Calculated properties

HSE06 predicts that the Si_i defect in GeAsSe (Pnna, No. 52) (with the pure elements as reservoirs) (remark: a lower state may be missing; not checked against measurements) has a formation energy (charge +4, Fermi level at VBM) of 0.20 eV, a formation energy (charge +2, Fermi level at VBM) of 0.42 eV and a formation energy (charge +1, Fermi level at VBM) of 1.13 eV.
r²SCAN with HSE06 band edges gives the Ir_Ga defect in beta-gallium oxide (on the 4i site with 6 O neighbours at a mean 2.00 Å, in the growth that favours it most, with chemical potentials relative to the elements of 0 eV for Ir and -3.08 eV for Ga) (remark: the defect may not keep this charge in a larger cell; an unsure finite-size correction; not checked against measurements) a formation energy (charge +3, Fermi level at VBM) of -2.15 eV.